DFT results

formula & case & theory & remark & molecular adsorption energy (negative if bound) [eV] \\
\hline
a-SiO$_2$ (4.1 OH/nm²) & SiH2I2 adsorbed on a full inhibitor layer of (dimethylamino)trimethylsilane (bound by SiMe3(NMe2) + H* → SiC3H9* + C2H7N; 2.8 per nm²), 1.45 nm² supercell & rev-vdW-DF2//r²SCAN+rVV10 & not checked against measurements; one patch of a glass that a learned potential made; the slab has a lower form & -0.39 \\
hydroxylated monoclinic ZrO2(-111), with 4.5 bridging OH per nm² & tetrakis(dimethylamido)hafnium adsorbed on a full inhibitor layer of acetylacetone (enol) (bound by Hacac + OH* → C5H7O2* + H2O; 3.0 per nm²), less one molecule per cell,, 1.33 nm² cell & rev-vdW-DF2//r²SCAN+rVV10 & not checked against measurements; the reference layer relaxed to a lower form & -0.76 \\
Cl-terminated monoclinic HfO$_2$($\bar{1}$11) (2.3 terminal and 6.9 bridging Cl nm⁻²) & Mo(CO)6 adsorbed, 1.31 nm² supercell & ωB97M-V//r²SCAN+rVV10 & not checked against measurements; includes the strain of a crowded layer & -0.54 \\
hydroxylated rutile SnO$_2$(110) (4.7 terminal and 4.7 bridging OH per nm²) & tricarbonyl(trimethylenemethane)ruthenium adsorbed, 1.29 nm² supercell & HSE06-D3(BJ)//r²SCAN+rVV10 & not checked against measurements; sensitive to the slab's thickness & -0.61 \\
bare TiN(100) & tricarbonyl(cycloheptatriene)molybdenum adsorbed on a full inhibitor layer of acetylacetone (enol) (bound by Hacac → C5H7O2* + ½ H2; 3.4 per nm²), less one molecule per cell,, 1.78 nm² cell & rev-vdW-DF2//r²SCAN+rVV10 & not checked against measurements & -0.25 \\
bare Cu(111) slab & tricarbonyl(trimethylenemethane)ruthenium adsorbed on a full inhibitor layer of isopropanol (bound by iPrOH → C3H7O* + ½ H2; 3.4 per nm²), less one molecule per cell,, 1.48 nm² supercell & r²SCAN+rVV10 & not checked against measurements; it binds more strongly between the inhibitors; the inhibitors move aside, over an unknown barrier & -0.36 \\
OH-terminated hexagonal La$_2$O$_3$(0001) at a coverage of 10.0 OH nm⁻² & bis(ethylcyclopentadienyl)ruthenium adsorbed on a full inhibitor layer of butanethiol (bound by BuSH + OH* → C4H9S* + H2O; 5.8 per nm²), less one molecule per cell,, 1.20 nm² supercell & r²SCAN+rVV10 & not checked against measurements; the slab has a lower form; the surface has many forms, and lower ones may exist & -0.80 \\
amorphous Si$_3$N$_4$ with 4.3 NH$_2$ and 4.3 NH per 100 Å² of surface & tetrakis(dimethylamido)hafnium adsorbed on a full inhibitor layer of (3-aminopropyl)triethoxysilane (bound by APTES → SiC9H22NO3* + H*; 1.7 per nm²), less one molecule per cell,, 1.16 nm² supercell & ωB97M-V//r²SCAN+rVV10 & not checked against measurements; one patch of a glass that a learned potential made; the slab has a lower form & -1.31 \\
bare W(110) slab & tetrakis(dimethylamido)hafnium adsorbed on a full inhibitor layer of (3-aminopropyl)triethoxysilane (bound by APTES → SiC7H18NO2* + C2H5O*; 1.3 per nm²), 1.48 nm² supercell & optB88-vdW//r²SCAN+rVV10 & not checked against measurements; its electronic state is in doubt; the reference layer relaxed to a lower form & -0.91 \\
Ru(0001)-(2×2)-O (0.25 ML, hcp sites) & MoCl5 adsorbed on a full inhibitor layer of aniline (bound by aniline → C6H6N* + ½ H2; 4.0 per nm²), less one molecule per cell,, 1.76 nm² supercell & optB88-vdW//r²SCAN+rVV10 & not checked against measurements & -3.08 \\
AlN(0001), with NH2 on three in four of the top Al atoms and NH3 on the rest, carrying the product of N-H* + Ru(dmpd)2 → N-Ru(dmpd)* + Hdmpd & H2 adsorbed, 1.00 nm² supercell & rev-vdW-DF2//r²SCAN+rVV10 & not checked against measurements; the polar slab has an unscreened field; the precursor's own reaction is doubtful; the reference surface relaxed to a lower form & -0.08 \\
a-Al$_2$O$_3$ (7.2 OH/nm²) & trimethylindium adsorbed on a full inhibitor layer of aniline (bound by aniline + OH* → C6H6N* + H2O; 4.5 per nm²), 1.11 nm² supercell & rev-vdW-DF2//r²SCAN+rVV10 & not checked against measurements; one patch of a glass that a learned potential made; the slab has a lower form & -0.40 \\
bare Ir(111) slab & MoCl5 adsorbed on a full inhibitor layer of aniline (bound by aniline → aniline*; 1.3 per nm²), 1.59 nm² supercell & optB88-vdW//r²SCAN+rVV10 & not checked against measurements & -3.83 \\
amorphous TiO2 with 4.1 OH per nm², carrying the product of O-H* + Ru(chd)(CO)3 → O-Ru(CO)3(chd·H)* & H2 adsorbed, 1.46 nm² supercell & ωB97M-V//r²SCAN+rVV10 & not checked against measurements; one patch of a glass that a learned potential made & -0.15 \\
amorphous WO3 with 4.1 OH per nm² (a model of tungsten's native oxide), carrying the product of O-H* + Mo(cht)(CO)3 → O-Mo(CO)3(cht·H)* & H2 adsorbed, 1.46 nm² supercell & optB88-vdW//r²SCAN+rVV10 & not checked against measurements; one patch of a glass that a learned potential made; the precursor's own reaction is doubtful & -0.14 \\
Si$_{0.5}$Ge$_{0.5}$(100)-2×1 surface with one hydrogen atom bonded to each end of every dimer & tetrakis(ethylmethylamido)hafnium adsorbed, 1.22 nm² supercell & r²SCAN+rVV10 & not checked against measurements; crowded by its periodic images; one random arrangement of the alloy & -0.84 \\
native cobalt oxide, modelled as wurtzite CoO(0001) with 5.7 bridging OH/nm² & tricarbonyl(trimethylenemethane)ruthenium adsorbed on a full inhibitor layer of aniline (bound by aniline + OH* → C6H6N* + H2O; 3.6 per nm²), 1.40 nm² supercell & r²SCAN+rVV10 & not checked against measurements & -0.69 \\
amorphous Ta$_2$O$_5$ with 4.7 OH/nm² after Ru(chd)(CO)$_3$ → Ru(chd)(CO)$_2$* + CO & H2 adsorbed, 1.27 nm² supercell & r²SCAN+rVV10 & not checked against measurements; one patch of a glass that a learned potential made; the precursor's own reaction is doubtful; the slab has a lower form & -0.10 \\
bare Mo(110) slab & MoF6 adsorbed on a full inhibitor layer of acetylacetone (enol) (bound by Hacac → C5H7O2* + ½ H2; 3.3 per nm²), 1.54 nm² supercell & r²SCAN+rVV10 & not checked against measurements; the adsorbed precursor is ionized, so this holds only at about one per cell & -1.69 \\
NiAl(110) (clean surface) & tetrakis(dimethylamido)hafnium adsorbed on a full inhibitor layer of butanethiol (bound by BuSH → C4H9S* + ½ H2; 6.5 per nm²), less one molecule per cell,, 0.92 nm² supercell & r²SCAN+rVV10 & not checked against measurements; the reference layer relaxed to a lower form & -0.85 \\
2×1-reconstructed Ge(100) with both atoms of each dimer terminated by one H apiece & Si2H6 adsorbed, 1.28 nm² supercell & ωB97M-V//r²SCAN+rVV10 & not checked against measurements & -0.51 \\
hydroxylated wurtzite ZnO(0001), with 5.6 bridging OH per nm² & MoCl5 adsorbed on a full inhibitor layer of (dimethylamino)trimethylsilane (bound by SiMe3(NMe2) + H* → SiC3H9* + C2H7N; 2.8 per nm²), less one molecule per cell,, 1.44 nm² cell & HSE06-D3(BJ)//r²SCAN+rVV10 & not checked against measurements; includes a rearrangement of the surface; the polar slab has an unscreened field & -4.41 \\
amorphous MoO3 with 4.1 OH per nm² (a model of molybdenum's native oxide) & H2 adsorbed on a full inhibitor layer of butylphosphonic acid (bound by BuPO3H2 + OH* → PC4H10O3* + H2O; 3.4 per nm²), 1.46 nm² cell & ωB97M-V//r²SCAN+rVV10 & r2SCAN+rVV10 missed its lab check on layers' densities and losses; one patch of a glass that a learned potential made; the reference surface relaxed to a lower form & -0.09 \\
4H-SiC(0001) with 1 ML of H (one atop each surface Si) & methoxo(methyl)bis(methylcyclopentadienyl)hafnium adsorbed, 0.98 nm² supercell & HSE06-D3(BJ)//r²SCAN+rVV10 & not checked against measurements; on the hexagonally stacked one of this polytype's two terraces & -0.82 \\